## antipolar o-HfO2 (Pbca) with 12.5% of cation sites occupied by Gd and 12.5% by Nb, fully relaxed Hf24Gd4Nb4O64 supercell, one special quasi-random structure
DFT (r2SCAN) results
remark: not checked against measurements
energy difference from the polar Pca2_1 phase, E − E(Pca2_1): -8.2 meV per formula unit

## zinc blende aluminum antimonide, Ge_{Al}, defect charge +1, concentration 1e20 cm⁻³, carrier-phonon scattering not included
PBEsol (partly with r2SCAN force constants) + T-matrix and Boltzmann transport results
remark: the same calculation in r2SCAN missed its lab check on dopants that give free carriers; the defect's scattering is probably a little low
mean defect-induced phonon scattering rate at 0.5 THz: 0.016 ns⁻¹
mean defect-induced phonon scattering rate at 1 THz: 0.39 ns⁻¹
mean defect-induced phonon scattering rate at 1.5 THz: 6.2 ns⁻¹
mean defect-induced phonon scattering rate at 2 THz: 21 ns⁻¹
mean defect-induced phonon scattering rate at 3 THz: 5.9 ns⁻¹

## zinc blende gallium phosphide (space group F-43m), Ga_{i}, charge 0, spin 1/2, about Cs symmetry, nucleus: Ga with 3 P at 2.38 to 2.62 Å and 4 Ga at 2.67 to 2.76 Å, part of the defect, 2.67 Å from the atom with the most spin
PBEsol on HSE06 geometries results
remark: this charge is never the stable one; the state is in doubt
Voronoi spin population of the atom: 0.050 electrons

## hydrogen-free silicon oxycarbide glass with 9 atomic percent carbon (simulated as Si42C10O64), one NO molecule
r2SCAN+rVV10 results
remark: not checked against measurements; the glass is a bond-switching model; the search can miss sites where the gas takes an electron or reacts; in some cells what the saddle joins is unconfirmed, or the top is approximate, as no saddle converged, or the barrier is only a lower bound for its path
energy barrier for permeation from the gas phase to the highest saddle point on the most favourable path through the glass, median across 5 simulation cells: 0.27 eV
ZPVE-corrected permeation energy barrier (top of the easiest percolation path through the glass, free gas taken as zero, median over 5 cells): 0.32 eV
median diffusion barrier over 5 cells (highest point on the lowest-barrier path through the glass, relative to the lowest-energy site): 0.65 eV
median ZPE-corrected diffusion barrier over 5 cells, from the most stable site to the highest point of the easiest path through the amorphous network: 0.67 eV

## Be/Hf co-doped zinc-blende AlN (16.7% Be and 16.7% Hf, as fractions of cation sites), fully relaxed Al32Be8Hf8N48 supercell, one special quasi-random structure
HSE06 on r2SCAN+rVV10 geometries results
remark: this method missed its lab check
calculated electronic band gap (counting any defect levels): 3.5 eV

## clean (010)-oriented NiSi surface (Pnma convention, b shorter than a and c), C atom (bonded to H and 2 C, and to Ni of the surface) of intact adsorbed acetylacetone (enol), surface concentration Γ = 0.89 nm⁻²
RPBE ΔSCF on r2SCAN+rVV10 geometries results
remark: not checked against measurements; the thin slab distorts; the surface is metastable, as it has a lower form
core-level C 1s binding-energy shift (relative to C bonded to H and 2 C in gaseous Hacac, after adding the adsorbate-free surface's work function): -0.83 eV

## Au (space group Fm-3m), Ag on Au's site at the intrinsic stacking fault on (111)
r2SCAN (VASP) results
remark: not checked against measurements
segregation energy at the site closest to the fault plane (negative = bound): 0.002 eV
E_seg at the most stable site near the fault, negative for binding: -0.001 eV

## a-InGaZnO (In:Ga:Zn = 4:2:3), O atom (bonded to 3 In and 1 Zn; 3.55 Å from the defect) at an O vacancy holding two H (charge +2; as one H on metal and a hydroxyl; the missing O was bonded to 2 In and 2 Ga; nearest metals Ga at 1.8 Å, Ga at 2.2 Å, In at 2.4 Å, In at 2.5 Å and Zn at 3.5 Å)
DFT (r2SCAN) results
remark: not checked against measurements; a learned potential made the glass; without the cell's charged background, about 0.2 eV higher per unit of positive charge; with the core hole its sign may differ
initial-state chemical shift of the O 1s binding energy from its mean in the defect-free film: -0.19 eV
ΔEB(O 1s, initial state) with respect to the same site in the defect-free cell: 0.30 eV